Within DFT-r2SCAN, cubic Be-Re-Ga compound Be4ReGa (F-43m, no. 216) is found to have a density of states within about 0.4 eV of the Fermi level of 0.456 states/eV per atom.
Within DFT-r2SCAN, a sheet of trigonal GeBrI (P3m1, no. 156) (1L) (remark: doubtful) is found to have an electron affinity of 3.52 eV.
Within PET-MAD-S 1.6 (machine-learned potential), trigonal ordered In0.25Ga0.25Al0.5N (P3m1, no. 156) is found to have a formation energy of -0.94 eV/atom.
The (010) surface of In3PAsSb (Imm2) (4.4 Å film) was studied in DFT-HSE06, where its ionization energy equals 5.16 eV.
Within PET-OMAD-S (machine-learned potential), a neutral Pd-site vacancy (VPd) in cubic Ag-Pd compound Ag3Pd (Pm-3m, no. 221) (32-atom supercell, Ag-rich conditions) is found to have a formation energy of 1.02 eV.
The (001) surface of KSbSe2 (P2/c) (6.3 Å film) was studied in DFT-r2SCAN, where its electron affinity equals 3.74 eV.
monoclinic ordered W0.5Mo0.5S1.25Se0.75 (Pm, no. 6) was studied in PBE+D3(BJ), where its mean distance from W to its 6 nearest neighbours equals 2.456 Å.
Within DFT-PBEsol, orthorhombic cadmium palladium oxide (CdPdO2) (Pmna, no. 53) is found to have a volume of 14.0 Å³/atom.